Calculated properties

Compound	Symmetry	Case	Method	Remark	Highest phonon wavenumber at q = 0 (without LO–TO splitting) [1/cm]
BeCd4Te5	I-4	at 2 GPa	r2SCAN+D3(BJ)	without LO-TO splitting	447